First-principles data

* La4CoNi2 in C2/m: r2SCAN meta-GGA magnetization M 0.0 Bohr magnetons per atom
* Zn7Sb2O12 in C2/c: r2SCAN meta-GGA ⟨q_Bader⟩(Zn) 1.35 e, ⟨q_Bader⟩(Sb) 3.01 e, ⟨q_Bader⟩(O) -1.29 e
* C4H12N4O6 in C2/c: r2SCAN+rVV10 shifted to the HSE06 gap n(0) 1.59, electronic dielectric constant 2.54, index of refraction n for 589 nm light 1.61, birefringence in the long-wavelength limit 0.191, birefringence (λ = 589 nm) 0.205, Abbe coefficient 52
* (C6H12N10)Cl2 in P-1: r2SCAN+rVV10 H–N nearest-neighbor distance 1.02 Å, C–H nearest-neighbor distance 1.08 Å, C–N nearest-neighbor distance 1.31 Å, H–Cl nearest-neighbor distance 2.09 Å